Simulation summary

Zn(N3)2 (#14), C replacing N by the study of a defect (r²SCAN+rVV10, along one configuration coordinate) -> Huang-Rhys factor of the defect 11.6, room-temperature linewidth of the acceptor emission band 0.55 eV
Sb8Se9S3 (P-1), As on Se's site by the study of a defect (r²SCAN+rVV10, along one configuration coordinate) -> Huang-Rhys factor of the defect 19.8, room-temperature linewidth of the acceptor emission band 0.30 eV
MgZnSn2As4 (#82), Ge replacing As by the study of a defect (r²SCAN+rVV10, along one configuration coordinate) -> Huang-Rhys factor of the defect 4.9, room-temperature linewidth of the acceptor emission band 0.19 eV
WO3 (#57), N replacing O by the study of a defect (r²SCAN, along one configuration coordinate) -> Huang-Rhys factor of the defect 13.7, room-temperature linewidth of the acceptor emission band 0.685 eV
Cu2GeTeS2 (#44), W replacing Cu by the study of a defect (r²SCAN, along one configuration coordinate) -> Huang-Rhys factor of the defect 85.7
BiCoC3O3 (I41/amd), Pb on Bi's site by the study of a defect (r²SCAN+rVV10, along one configuration coordinate) -> Huang-Rhys factor of the defect 3.7, room-temperature linewidth of the acceptor emission band 0.43 eV
YNbO2(SeO3)2 (Cmce), As on Se's site by the study of a defect (r²SCAN, along one configuration coordinate) -> Huang-Rhys factor of the defect 15.7, room-temperature linewidth of the acceptor emission band 0.703 eV
Bi2Ge3O9 (#176), N replacing O by the study of a defect (r²SCAN, along one configuration coordinate) -> Huang-Rhys factor of the defect 17.8, room-temperature linewidth of the acceptor emission band 0.656 eV
SiO2 (#72), B replacing Si by the study of a defect (r²SCAN, along one configuration coordinate) -> Huang-Rhys factor of the defect 15.0, room-temperature linewidth of the acceptor emission band 0.957 eV
c-In2O3, N replacing O by the study of a defect (r²SCAN, along one configuration coordinate) -> Huang-Rhys factor of the defect 17.1, room-temperature linewidth of the acceptor emission band 0.519 eV
Ag2HgGeSe3S (#8), Pd replacing Ag by the study of a defect (r²SCAN+rVV10, along one configuration coordinate) -> Huang-Rhys factor of the defect 8.0, room-temperature linewidth of the acceptor emission band 0.21 eV
orthorhombic Bi2Se3, As replacing Se by the study of a defect (r²SCAN+rVV10, along one configuration coordinate) -> Huang-Rhys factor of the defect 39.0, room-temperature linewidth of the acceptor emission band 0.36 eV
Ag2CdSiTeS3 (#8), Sb replacing Te by the study of a defect (r²SCAN, along one configuration coordinate) -> Huang-Rhys factor of the defect 7.6, room-temperature linewidth of the acceptor emission band 0.27 eV
CdGaON (Pca21), Zn on Ga's site by the study of a defect (r²SCAN, along one configuration coordinate) -> Huang-Rhys factor of the defect 5.3, room-temperature linewidth of the acceptor emission band 0.34 eV
Zn2Si2SbAs3 (#5), Sn replacing Sb by the study of a defect (r²SCAN, along one configuration coordinate) -> Huang-Rhys factor of the defect 4.4, room-temperature linewidth of the acceptor emission band 0.19 eV
Zr3TiO8 (#121), Sc replacing Zr by the study of a defect (r²SCAN, along one configuration coordinate) -> Huang-Rhys factor of the defect 35.4, room-temperature linewidth of the acceptor emission band 0.784 eV
BaV8O21 (#2), Pd replacing vanadium by the study of a defect (r²SCAN, along one configuration coordinate) -> Huang-Rhys factor of the defect 87.8
Bi24V2O41 (#16), Pb replacing Bi by the study of a defect (r²SCAN, along one configuration coordinate) -> Huang-Rhys factor of the defect 20.7, room-temperature linewidth of the acceptor emission band 0.577 eV
BN (#194), C replacing N by the study of a defect (r²SCAN+rVV10, along one configuration coordinate) -> Huang-Rhys factor of the defect 2.1, room-temperature linewidth of the acceptor emission band 0.555 eV
Ba2InGaO5 (#74), N replacing O by the study of a defect (r²SCAN+rVV10, along one configuration coordinate) -> Huang-Rhys factor of the defect 15.9, room-temperature linewidth of the acceptor emission band 0.56 eV
Sb16Se21S3 (P-1), Sn on Sb's site by the study of a defect (r²SCAN+rVV10, along one configuration coordinate) -> Huang-Rhys factor of the defect 21.0, room-temperature linewidth of the acceptor emission band 0.35 eV
Be2SnSiAs4 (#82), Ge replacing As by the study of a defect (r²SCAN, along one configuration coordinate) -> Huang-Rhys factor of the defect 2.9, room-temperature linewidth of the acceptor emission band 0.24 eV
LuBi3O6 (#148), Pb replacing Bi by the study of a defect (r²SCAN, along one configuration coordinate) -> Huang-Rhys factor of the defect 18.0, room-temperature linewidth of the acceptor emission band 0.587 eV
M'-type YTaO4, Ca replacing Y by the study of a defect (r²SCAN, along one configuration coordinate) -> Huang-Rhys factor of the defect 22.9, room-temperature linewidth of the acceptor emission band 0.752 eV